Simulation summary

At the HSE level, Bi2AlGa (P-4m2, No. 115) (uniaxially strained by +2% along [001]) shows a calculated band gap Eg of 0.00 eV.